| formula | symmetry | system | theory | result |
|---|---|---|---|---|
| hexagonal WSi2 | P6222, #180 | P_Si, substituted fraction x = 1/18 | r2SCAN | a-axis length 4.576 Å; c 6.630 Å; mean dopant–neighbour distance over the 10 closest atoms 2.618 Å; atomic volume change ΔΩ/Ω_0 0.190 % |
| Rb3O4F | I4/mmm, #139 | - | r2SCAN+D3(BJ) | calculated E_g 0.00 eV |